First-principles data

gaseous GaCl2(dmp)⁻, doublet, rearranged, anion of: dichloro(3-dimethylaminopropyl)gallium by ωB97X-D3(BJ) -> zero-point energy 4.622 eV
gaseous ScH⁻, doublet, anion of: scandium monohydride by ωB97X-D3(BJ) -> zero-point energy 0.074 eV, harmonic wavenumber 1200 cm-1
gaseous Mg(OAc)2⁻, doublet, anion of: bis(acetato)magnesium by ωB97X-D3(BJ) (remark: the ion is at best metastable) -> zero-point energy 2.790 eV
gaseous GeCl2(NCMe)⁺, doublet, cation of: (acetonitrile)dichlorogermanium by ωB97X-D3(BJ) -> zero-point energy 1.365 eV
gaseous MoCl4(OtBu)⁻, triplet, anion of: (tert-butoxo)tetrachloromolybdenum by ωB97X-D3(BJ) -> zero-point energy 3.579 eV
gaseous WCl5(C2H4), name: pentachloro(ethylene)tungsten by ωB97X-D3(BJ) -> zero-point energy 1.687 eV
gaseous BCl3⁻, doublet, anion of: boron trichloride by ωB97X-D3(BJ) -> zero-point energy 0.167 eV
gaseous SbMe2(NCO)⁺, doublet, cation of: (isocyanato)dimethylantimony by ωB97X-D3(BJ) -> zero-point energy 2.357 eV
gaseous CoS⁺, quintet, cation of: cobalt monosulfide by ωB97X-D3(BJ) -> zero-point energy 0.027 eV, harmonic wavenumber 428 cm-1
gaseous ReF6⁺, singlet, cation of: rhenium hexafluoride by ωB97X-D3(BJ) -> zero-point energy 0.442 eV, lowest harmonic wavenumber 139 cm-1, highest harmonic wavenumber 848 cm-1
gaseous FeCl(CO)3⁻, triplet, anion of: tricarbonylchloroiron by ωB97X-D3(BJ) -> zero-point energy 0.668 eV, lowest harmonic wavenumber 59 cm-1, highest harmonic wavenumber 2087 cm-1
gaseous SeMe(NCO)⁻, doublet, anion of: (isocyanato)(methyl)selenium by ωB97X-D3(BJ) -> zero-point energy 1.329 eV, lowest harmonic wavenumber 32 cm-1, highest harmonic wavenumber 3176 cm-1